DFT results

According to HSE06, arsenic substituting for silicon (As_Si) in alpha-quartz O2Si (P3221, trigonal) (lowest-energy configuration for each charge state) (remark: not checked against measurements) has a ΔV_rel (q = +1, EF = EV) of -9.7 Å3, a V_rel (q = +1, EF = CBM) of 7.1 Å3, a slope of defect formation energy vs. (001) biaxial tensile strain, charge state +1, Fermi level at VBM of 42 meV/%, a minimum ∂E_form/∂ε over orientations, uniaxial tension along [100] with lateral relaxation, charge state +1, Fermi level at Ev of 15 meV/% and an upper limit over orientations of the formation energy vs. tensile strain slope, uniaxial stress along [100], charge +1, Fermi energy at the valence band edge of 23 meV/%.
At the r2SCAN on HSE06 geometries level, the indium-vacancy pair (In_Hf–V_O) in monoclinic HfO2 (P21/c, monoclinic) (q = -2, S = 1/2, 3-fold coordinated O site with a mean Hf–O distance of 2.08 Å, approximate C1 symmetry) shows an integrated spin density summed over all Hf sites of 0.61 electrons, an integrated spin density summed over all In sites of 0.05 electrons and an integrated spin density summed over all O sites of 0.34 electrons.
At the r2SCAN molecular dynamics level, one impact of a neutral 5 eV F atom on bare Cu(111) (incident along the normal, aimed at a point 0.1 Å from the highest Cu atom, on a line that passes 0.10 Å from Cu at the top and 1.36 Å from Cu 2.1 Å below the top, slab at 0 K) (remark: one trajectory, not a mean) shows a depth of the lowest point of the F trajectory below the topmost target atom (negative above it) of -1.26 Å and a closest-approach distance r_min of the projectile to any copper atom of 1.29 Å.
At the scalar-relativistic r2SCAN level, an isolated neutral He–Rb atom pair (lowest-energy spin-unrestricted solution found) shows a Nα − Nβ at R = 1.3 Å of 1, a Nα − Nβ at R = 1.4 Å of 1, a Nα − Nβ at R = 1.5 Å of 1, a Nα − Nβ at R = 1.6 Å of 1, a Nα − Nβ at R = 1.8 Å of 1 and a Nα − Nβ at R = 2 Å of 1.